Calculated properties

| Crystal | System | Theory | Remark | C_Q(¹⁷O) [MHz] | Quadrupolar asymmetry parameter ηQ |
|---|---|---|---|---|---|
| non-crystalline InGaZnO₄ | O atom (bonded to 1 In, 1 Ga and 1 Zn at 1.82 to 2.10 Å) (the higher in coupling of 2 such), pristine, quenched model 5 | r2SCAN | such values missed their lab check; a learned potential made the glass | 5.82 | 0.60 |